| compound | space group | case | functional | remark | result |
|---|---|---|---|---|---|
| Ni | Fm-3m | - | RPBE on rescaled PBEsol geometries | not checked against measurements | area-normalized bulk ballistic conductance G_bal/A along [001] at 300 K 1.76 ×10¹⁵ S/m² |
| tetragonal Ti₂N (titanium nitride) | P4₂/mnm, #136 | B hopping between interstitial positions, parallel to [001], where diffusion is fastest, B₂H₆ and H₂ partial pressures of 1 bar each, dilute-solution approximation, ignoring compound formation | RPBE + harmonic transition-state theory on rescaled r²SCAN geometries and vibrations | not checked against measurements; one saddle of the network is mostly a move of host atoms, with an assumed prefactor; beyond the dilute limit, so only a formal value | log₁₀[Φ/(atoms m⁻¹ s⁻¹)] at 400 °C 19.3; log₁₀[Φ/(atoms m⁻¹ s⁻¹)] at 800 °C 22.4 |
| additional nickel atom in the amorphous LaAlO₃ matrix | - | energetically preferred site of each cell, arithmetic mean over cells | HSE06 on r²SCAN geometries | not checked against measurements; a learned potential made the glass; charge or spin leaves the guest in some cells | trap level E_t − E_v (0/1-) 4.56 eV |
| Zn2SnO4 (P4122) with Ge on 12.5% of the Sn sites (1.5×10²¹ cm⁻³) | - | periodic array of neutral dopants, at the undoped r2SCAN lattice, no spin-orbit coupling | HSE06 on r²SCAN geometries | this method missed its lab check | calculated dopant-induced band-gap change ΔE_g between host-derived band edges -0.026 eV |
| gas-phase dissociative electron attachment e⁻ + Nb(NtBu)Cl → NbCl + NtBu⁻ | - | - | CCSD(T)//ωB97X-D3(BJ) | not checked against measurements; some of this molecule's thresholds have a large triples correction | minimum energy thermochemically required for the reaction at 0 K 5.44 eV |
| F-covered Ru(101̄0) at a coverage of 17.4 F atoms/nm², starting from the clean surface | - | reaction 1/2 F2(g) → F(surface), cell area 0.92 nm² | rev-vdW-DF2//r²SCAN+rVV10 | r2SCAN+rVV10 missed its lab check; a rebuilt layer, which a real surface needn't reach; its electronic state is in doubt; r2SCAN+rVV10's magnetism here may be an artefact | ΔE_r averaged over coverage from 0 to this value -2.75 eV; interval-averaged reaction energy (coverage from 13.1/nm² to the current coverage) -2.05 eV |
| zinc-blende ZnTe | - | interstitial Pt | HSE | a lower state may be missing; this method missed its lab check on levels | ZPL (e⁻ capture at q = +1) 2.11 eV; lattice relaxation energy for electron capture by the +1 charge state 0.16 eV; ⟨ħω⟩ (e⁻ capture, initial q = +1) 19 meV; lower-bound Huang-Rhys factor for capture of an electron by the defect with charge +1 8.4; classical barrier for nonradiative electron capture in the +1 charge state 5.80 eV; peak photon energy emitted if electron capture by the +1 charge state is radiative 1.95 eV |
| h-BN | P63/mmc | N on B's site next to interstitial H, at the measured lattice, charge -2, spin 1/2, about C1 symmetry, nucleus: N with 1 N at 1.35 Å and 2 B at 1.44 to 1.51 Å, 1.35 Å from the atom with the most spin | HSE | - | p-orbital spin population in the atom's PAW sphere 0.248 electrons |
| antipolar orthorhombic (Pbca) HfO2 with Sc on 6.25% of the cation sites and compensating vacancies on 1.56% of the O sites | - | clamped to the polar phase's (001) plane at +1% biaxial strain, in its own lowest orientation, one quasi-random Hf30Sc2O63 cell | HSE06 on r²SCAN+rVV10 geometries | not checked against measurements | total energy relative to the ferroelectric orthorhombic (Pca2_1) film -10.4 meV per formula unit |
| P-4m2 phase of Si₃Ge with beryllium substituted for 6.25% of its germanium atoms (7.5×10²⁰ dopants per cm³) | - | atomically ordered alloy, neutral dopants on a regular lattice, r2SCAN cell of the dopant-free crystal, SOC off | HSE06 on r²SCAN geometries | not checked against measurements | band velocity at the Fermi surface normalized to the undoped band's (corrected for the dopant array's band folding) 1; Fermi-surface spectral weight of the unfolded band 83 %; Be character of the band at the Fermi surface 5.5 %; contribution of the replaced host atom to the band at the Fermi surface before doping 2.1 % |
| HfZrO₄ (hafnium zirconium oxide) | Pc, #7 | F dopant on an O site neighboring a Ti dopant on a Hf site, polar orthorhombic phase, Hf and Zr in alternate (001) planes, charge +2, spin 1/2, on the O site with 1 Hf and 2 Zr at a mean 2.11 Å, about C1 symmetry, nucleus: Hf with 7 O at 2.11 to 2.22 Å, 2.16 Å from the atom with the most spin | DD-PBE0 on HSE06 geometries | hardly checked against measurements for such a metal; the isotropic part lacks core polarization | ¹⁷⁷Hf Fermi contact hyperfine interaction -14.4 MHz; ¹⁷⁷Hf dipolar HFC A_dip (A∥ = A_iso + 2A_dip) -0.48 MHz |
| α-In₂Se₃-type Al₂SSe₂ monolayer ordered S-Al-Se-Al-Se upward | - | the polar form is the one with its fourfold metal below, in a form with sixfold metals and the middle anion off-centre, on the polar form's lattice | DFT-LDA | not checked against measurements | energy relative to the polar phase -2.86 meV per 5-atom cell |
| aqueous-phase Si–N bond cleavage by H2O, assisted by H₃PO₄, at the Si(NH₂)₂-NH linkage of the ring Si(NH₂)₂NH(SiH₂NH)₃ (cluster model of silicon nitride) | - | explicit solvation by 3 further H2O, 1 mol dm⁻³ etchant, associative mechanism as an alternative to the lowest route found | ωB97M-V/C-PCM//B3LYP-D4 | this method missed its lab check; ωB97M-V's Si-N barriers are far below those from measured etch rates | ΔG‡(25 °C, largest rise from reactants or any earlier minimum) 75.3 kJ/mol |
| the reaction NiCl2* → NiCl* + Cl* on Si-terminated NiSi2(111) precovered with 8.7 Cl per nm² | - | 1.15 nm² cell | optB88-vdW//rev-vdW-DF2 | this method puts whole depositions too far uphill; the surface itself rearranges; the layer rearranges into a higher form than its reference, and a lower one may exist | surface reaction energy ΔE, each adsorbate in its own cell -0.48 eV |
| gaseous PdO(OH) | - | name: hydroxooxopalladium | binary-encounter-Bethe (BEB) theory on G0W0 levels//ωB97X-D3(BJ) | not checked against measurements | σ_ion (total, electron impact, 100 eV) 9.36 Å²; σ_ion (total, electron impact, 200 eV) 8.04 Å²; σ_ion (total, electron impact, 500 eV) 5.07 Å²; σ_ion (total, electron impact, 1000 eV) 3.16 Å² |
| hydroxylated α-Al2O3(0001), with 15.3 bridging OH per nm² | - | reaction O-GaMe2* + H2O → O-GaMe(OH)* + CH4 (co-reactant's ligand exchange; following O-H* + GaMe3 → O-GaMe2* + CH4; the grafted Ga is bonded to one O and one OH of the surface), 1.37 nm² cell | transition-state theory on RPBE//r²SCAN+rVV10 | r2SCAN+rVV10 missed its lab check on barriers | log10 of the gas-surface reaction rate per available site (s⁻¹) at a reactant partial pressure of 1 Torr and 100 °C -8.9; log10 of the gas-surface reaction rate per available site (s⁻¹) at a reactant partial pressure of 1 Torr and 200 °C -6.6; log10 of the gas-surface reaction rate per available site (s⁻¹) at a reactant partial pressure of 1 Torr and 300 °C -5.0; log10 of the gas-surface reaction rate per available site (s⁻¹) at a reactant partial pressure of 1 Torr and 400 °C -3.9; log_10 k(100 °C) for barrier crossing by the adsorbed reactant (k in s⁻¹) -0.2; log_10 k(200 °C) for barrier crossing by the adsorbed reactant (k in s⁻¹) 2.7 |
| adsorbate-free θ-phase TaN(0001) with Ta as the top layer | - | ordered monolayer of the thiol C4H10S (R-SH → RS* + ½ H2, R = butyl), surface density 4.48 molecules per nm², 1 in each cell | rev-vdW-DF2 | not checked against measurements | Φ_bare 5.30 eV |
| bixbyite In₂O₃ | - | Ga dopant on an In site neighboring a Ti dopant on an In site, charge +1, on the In site with 6 O at 2.13 to 2.23 Å, atom: Ti with 6 O at 1.86 to 2.17 Å, part of the defect | PBEsol ΔSCF on r²SCAN geometries | such values missed their lab check, which had only other elements | Ti 2p core-level binding energy shift relative to substitutional Ti on the In site in charge state +1 -0.13 eV |
| monoclinic ZrO2 | P21/c | vanadium (V, which isn't a vacancy) on Zr's site, net spin 1 μB at charge +2 and 0 μB at charge +1 | r²SCAN + one-dimensional multiphonon theory with HSE06 coupling | the same atoms are lower as another defect; one charge would lose its carrier to a band; the host also self-traps holes; from an extrapolated curve; such values missed their lab check badly, and real capture can be far faster | direct multiphonon hole capture cross-section at 300 K, charge state +1 4.1e-23 cm² |
| gaseous Hf(OH)3 | - | name: trihydroxohafnium | binary-encounter-Bethe (BEB) theory on G0W0 levels//ωB97X-D3(BJ) | not checked against measurements | σ_ion (total, electron impact, 50 eV) 10.6 Å²; σ_ion (total, electron impact, 70 eV) 11.3 Å²; σ_ion (total, electron impact, 100 eV) 11.3 Å²; σ_ion (total, electron impact, 200 eV) 9.30 Å²; σ_ion (total, electron impact, 500 eV) 5.66 Å²; σ_ion (total, electron impact, 1000 eV) 3.49 Å² |
| gaseous Ir(EtCp)(C2H4) | - | name: (ethylcyclopentadienyl)(ethylene)iridium | binary-encounter-Bethe (BEB) theory on G0W0 levels//ωB97X-D3(BJ) | not checked against measurements | σ_ion (total, electron impact, 50 eV) 31.4 Å²; σ_ion (total, electron impact, 70 eV) 32.6 Å²; σ_ion (total, electron impact, 100 eV) 31.3 Å²; σ_ion (total, electron impact, 200 eV) 24.5 Å²; σ_ion (total, electron impact, 500 eV) 14.2 Å²; σ_ion (total, electron impact, 1000 eV) 8.58 Å² |
| Co_Ni at the (011) twin boundary of MnP-type NiSi | - | 1 solute atom per 0.66 nm² | RPBE | not checked against measurements | Δ(2γ_int) per solute atom in the Rice-Wang model, solute at its most stable site on either fracture surface (negative = embrittling) 0.19 eV |
| tetragonal MgZnSe₂ (magnesium zinc selenide) | P4̄m2, #115 | vanadium dopant on a Mg site, ordered phase of the alloy | HSE | less sure for a partly filled d or f shell; the host's gap may be too narrow; this method missed its lab check | trap level E_t − E_v (1+/0) 1.60 eV; trap depth E_c − E_t (1+/0) 1.34 eV |
| non-crystalline In-Zn oxide of metal composition In:Zn = 1:5 | - | Zn atom (bonded to 4 O; 3.38 Å from the defect) at interstitial H (charge -1; as H on metal; nearest metals Zn at 1.6 Å, In at 1.9 Å, Zn at 2.2 Å, Zn at 3.1 Å and In at 3.2 Å) | r²SCAN | such values missed their lab check; a learned potential made the glass; usually not the lowest form at this charge; includes a lasting rearrangement of the glass | QCC C_Q for Zn-67 26.3 MHz; EFG asymmetry parameter η 0.46 |
| V_O + 2 H near the a-ZrO₂/a-Al₂O₃ interface | - | a-Al₂O₃ side of interface 1, d = 0.1 Å | HSE | one site in one model; one charge is only metastable; the glass itself may hold the carrier; the passivant doesn't stay bonded at the defect; includes a wider rearrangement of the stack; this method missed its lab check | (+4/+3) charge transition level above the VBM of amorphous ZrO₂ 5.87 eV |
| F-43m phase of GaSb with Te-for-Sb substitution at 6.25% of the Sb positions (doping level 1.1×10²¹ cm⁻³) | - | periodically repeated neutral impurity, at the pure host's r2SCAN+rVV10 lattice constants, SOC not included | TASK on r²SCAN geometries | the same calculation in HSE06 missed its lab check; the sampled k-points may miss some valleys | E_F − E_V 1.578 eV; increase in the optical gap ΔE_g,opt 0.764 eV; optical m* for n-type carriers 0.208 m₀; plasma energy E_p without background dielectric screening 2.70 eV |
| α-cristobalite SiO2(101) with 4.9 single silanols per nm² | - | C atom (in C2H6GaO3; bonded to 3 H and O) of the adsorbed product of the step O-GaMe2* + O3 → O-GaMe(OOOMe)* (earlier: GaMe3 binds at O-H and loses Me as CH4), coverage 0.61 per nm² | r²SCAN ΔSCF on r²SCAN+rVV10 geometries | not checked against measurements; the product may have lower forms | C 1s core-level shift relative to C bonded to 3 H and Ga in gas-phase GaMe3 1.95 eV; carbon 1s initial-state core-level shift relative to C bonded to 3 H and Ga in gaseous GaMe3 2.12 eV; final-state effect on the carbon 1s binding-energy shift relative to carbon bonded to 3 H and Ga in gas-phase trimethylgallium -0.17 eV |
| wurtzite AlN | P63mc | Pt on Al's site, charge -2, spin 1/2, about C1 symmetry, nucleus: Pt with 3 N at 2.06 to 2.18 Å, part of the defect and with the most spin | DD-PBE0 on HSE06 geometries | - | ∫(ρ↑ − ρ↓) dV over the atom's Voronoi cell 0.625 electrons |
| non-crystalline Ga-Zn oxide of metal composition Ga:Zn = 2:1 | - | Zn atom (bonded to 4 O; 3.76 Å from the defect) at an O vacancy (charge 0; the missing O was bonded to 2 Ga and 2 Zn; nearest metals Zn at 2.1 Å, Ga at 2.2 Å, Ga at 2.2 Å, Zn at 2.3 Å and Ga at 3.5 Å) | r²SCAN | not checked against measurements; a learned potential made the glass; with the core hole its sign may differ | initial-state Zn 1s core-level binding energy shift relative to the Zn average in the defect-free film -0.22 eV; defect-induced initial-state shift in the Zn 1s binding energy of the same atom 0.32 eV |
| Nb₂O₅ with an amorphous structure | - | reaction Nb-O + HBr → Nb-Br + H-O of one molecule with one Nb-O bond, at one 2.15 Å bond picked for a low product, with the attacked Nb bonded to 6 O, and the leaving O to 3 Nb at angles of 100° and 103° to the bond, before the molecule comes | r²SCAN+rVV10 | a learned potential made the glass | QTAIM charge of the attacked Nb center 2.82 e; net atomic charge of the leaving O from Bader analysis -1.20 e |
| single adsorbed copper atom on (111)-oriented aluminum strained 1.5% in biaxial tension | - | - | transition-state theory on RPBE with r²SCAN+rVV10's prefactor | not checked against measurements; only a scale, as the barrier is under 3 kT | adatom hop rate per path along the easy diffusion direction at 25 °C 8e+11 s⁻¹; adatom hop rate per path along the easy diffusion direction at 100 °C 1e+12 s⁻¹; adatom hop rate per path along the easy diffusion direction at 250 °C 1.4e+12 s⁻¹; adatom hop rate per path along the easy diffusion direction at 400 °C 1.6e+12 s⁻¹ |
| amorphous multicomponent oxide with In, Ga and Zn cations in a mole ratio of 5:1:3 | - | O atom (bonded to 2 In and 2 Zn at 2.03 to 2.32 Å), quenched sample no. 5, free of defects | HSE06 on r²SCAN geometries | such values missed their lab check; a learned potential made the glass | C_Q(¹⁷O) 4.48 MHz |